Computed values

According to DFT (PBEsol), a neutral Y-site vacancy in YScInN3 (P3m1) (24-atom supercell, referenced to the pure elements) (remark: doubtful) has a formation enthalpy of 8.64 eV. At the DFT (PBE) level, a neutral Zr antisite on the Ti site in ZrTiN2 (P4/mmm) (32-atom supercell, referenced to the pure elements) (remark: doubtful: it includes the strain energy of another functional's geometry) shows a formation enthalpy of 0.15 eV. According to r2SCAN+rVV10, a neutral Se-site vacancy (next to 3 Mo) in TaMoSe2Te2 (P3m1) (24-atom supercell, referenced to the pure elements) has a formation enthalpy of 3.56 eV. At the PET-OMat-S (machine-learned potential) level, a neutral Hg-site vacancy in CdHgTe2 (R3m) (28-atom supercell, referenced to the pure elements) shows a formation enthalpy of 1.59 eV. According to r2SCAN meta-GGA, the neutral Ga self-interstitial in wurtzite GaN (in-plane strain: +0.75% biaxial, plane: (0001), cell size: 36 atoms, μ_N at the N-rich limit) has a formation enthalpy of 10.36 eV. At the DFT (PBE) level, a neutral Sn antisite on the Si site (next to 1 Ge and 3 Sn) in Sn3Ge3Si2 (P3m1) (32-atom supercell, referenced to the pure elements) shows a formation enthalpy of 0.20 eV. According to PBE+D3, a neutral In-site vacancy (next to 1 In and 3 Se) in In2SeS (R3m) (28-atom supercell, referenced to the pure elements) (remark: doubtful: it includes the strain energy of another functional's geometry) has a formation enthalpy of 2.54 eV. At the r2SCAN+rVV10 level, a neutral Se-site vacancy (next to 3 Ge) in SnGeSeTe (Pm) (32-atom supercell, referenced to the pure elements) shows a formation enthalpy of 2.33 eV.